According to r²SCAN on HSE06 geometries, the gallium–vacancy complex (Ga(Al)–V(Al)) in 2H-AlN (charge -1, spin 1, about C1 symmetry, nucleus: Al with 4 N at 1.87 to 1.90 Å, 1.87 Å from the atom with the most spin) (remark: the isotropic part lacks core polarization) has an isotropic hyperfine parameter a for ²⁷Al of -14.1 MHz and a b(²⁷Al) = (A∥ − A_iso)/2 of 0.44 MHz.

At the PBEsol on HSE06 geometries level, a tantalum dopant on an aluminum site (Ta(Al)) in sapphire (Al2O3) (charge -1, spin 3/2, about C3 symmetry, nucleus: Al with 6 O at 1.87 to 1.99 Å, 2.69 Å from the atom with the most spin) (remark: the isotropic part lacks core polarization) shows an isotropic hyperfine parameter a for ²⁷Al of 0.17 MHz and a b(²⁷Al) = (A∥ − A_iso)/2 of 1.19 MHz.